First-principles data

compound; space group; functional; remark; E_f [eV/atom]; expt.
BaN6; P21/m; MS1; doubtful: it includes the strain energy of another functional's geometry; -0.1; formation enthalpy -5.3 kcal/mol
SrAg2SeTe; P3m1; r2SCAN; -; -0.9; -
MgSc2Sn2; P4/mbm; r2SCAN; -; -0.6; -
Ga7As5Sb2; R3m; PET-OMat-S+D3(BJ) (machine-learned potential); -; -0.2; -